Calculated properties

[DD-r²SCAN] m-hafnium(IV) oxide, W at an interstitial site, charge-state-specific ground-state geometry (remark: the spin is unsure; not checked against measurements): donor level (+1/0) above Ev = 5.02 eV, linear pressure coefficient of ε(+1/0) − E_VBM = -26 meV/GPa, d(EC − ET)/dp, +1/0 level = 34 meV/GPa
[HISS] alpha-quartz silicon(IV) oxide, C-K pair (C_O–K_i), N↑ − N↓ equivalent to 2 μB at q = +1 and 1 μB at q = 0, higher-lying local minimum at q = 0 (remark: this method missed its lab check): donor level (+1/0) above Ev = 4.96 eV, donor level (+1/0) below Ec = 4.01 eV
[r²SCAN with HSE06 band edges] rhombohedral lanthanum aluminium oxide, In-on-La substitution (remark: r2SCAN misplaces the host's 4f levels; the host's gap may be too narrow): transition level (0/-2) above Ev = 3.58 eV, transition level (0/-2) below Ec = 1.74 eV
[DD-r²SCAN] 4H-carborundum, vanadium-on-Si substitution neighboring a vacant C site, on the hexagonal site of C and the quasi-cubic site of Si, magnetic moment 0 μB at charge -1 and 1 μB at charge -2, metastable configuration at charge -1 (remark: may be a broken-symmetry spin state): double acceptor level (-1/-2) above Ev = 2.42 eV, double acceptor level (-1/-2) below Ec = 1.08 eV
[HISS] zincblende SiGe, Ir-on-Si substitution, atomically ordered alloy, net magnetization 0 μB/cell (q = +1), 1 μB/cell (q = 0) (remark: this method missed its lab check): donor level (+1/0) above Ev = 0.62 eV, donor level (+1/0) below Ec = 0.73 eV
[DD-r²SCAN] zincblende aluminium arsenide in F-43m, no. 216, Cu-on-Al substitution, charge-state-specific ground-state geometry (remark: not checked against measurements): double acceptor level (-1/-2) above Ev = 1.22 eV, linear pressure coefficient of ε(-1/-2) − E_VBM = 9 meV/GPa, d(EC − ET)/dp, -1/-2 level = -27 meV/GPa
[HSE06 hybrid DFT] Mg on Sn's site in free-standing monolayer 1T-SnSe2 (remark: a charge is only barely stable; such values missed their lab check): transition level (0/-2) above Ev = 1.38 eV, transition level (0/-2) below Ec = 0.14 eV, position of the 0/-2 defect transition level relative to E_vac = -5.20 eV
[G0W0@r²SCAN + r²SCAN relaxation energies] alpha-quartz GeO2 in P3121, Ag on Ge's site (remark: less sure for a partly filled d or f shell; an unsure finite-size correction; the host's gap may be too narrow; not converged with the cell's size; not checked against measurements): triple acceptor level (-2/-3) above Ev = 5.43 eV
[r²SCAN with HSE06 band edges] Mg1 Se8 Zn7 in F-43m, no. 216, Ge-on-Zn substitution, ordered-alloy cell, site 4b, Se coordination number 4, mean interatomic distance to these Se atoms 2.47 Å (remark: the host's gap may be too narrow): double donor level (+2/+1) above Ev = 0.95 eV, double donor level (+2/+1) below Ec = 1.55 eV, donor level (+1/0) above Ev = 1.29 eV, donor level (+1/0) below Ec = 1.21 eV
[r²SCAN with HSE06 band edges] polar orthorhombic zirconium(IV) oxide, Nb-on-Zr substitution (remark: less sure for a partly filled d or f shell; a charge may not be stable; an unsure finite-size correction; the carriers may be the host's own; the host's gap may be too narrow; this method missed its lab check): transition level (-4/-5) above Ev = 5.29 eV, transition level (-4/-5) below Ec = 0.21 eV
[DD-r²SCAN] diamond cubic elemental silicon, In-Ni pair (In_Si–Ni_i), charge-state-specific ground-state geometry: donor level (+1/0) above Ev = 0.15 eV, linear pressure coefficient of ε(+1/0) − E_VBM = -1 meV/GPa, d(EC − ET)/dp, +1/0 level = -16 meV/GPa
[r²SCAN with HSE06 band edges] zinc-blende ZnSe in F-43m, interstitial Pt (remark: a lower state may be missing; spin-orbit coupling matters here, and is left out; less sure for a partly filled d or f shell; the host's gap may be too narrow): donor level (+1/0) above Ev = 0.62 eV, donor level (+1/0) below Ec = 1.80 eV